SrZrO3 perovskite containing 1 zirconium vacancy and 2 oxygen vacancies per 8 formula units, lowest arrangement found, stress-free, space group P1, pseudocubic axes a ≤ b ≤ c by r2SCAN+rVV10 (remark: not checked against measurements; the perovskite cell is partly reconstructed; an anion lies between two sites, so this means little; includes local shifts around the defects) → average a-axis polar displacement of zirconium atoms 0.048 angstrom, mean Zr polar displacement ⟨ub⟩ 0.305 angstrom, average polar displacement of Zr along c 0.082 angstrom, polarization P from ionic displacements and formal charges 52.1 μC/cm²